[r2SCAN+U+rVV10] CdCl2-type nickel iodide: unsigned quadrupole coupling constant (QCC) of I = 131 MHz, highest ν_NQR(I) = 39.3 MHz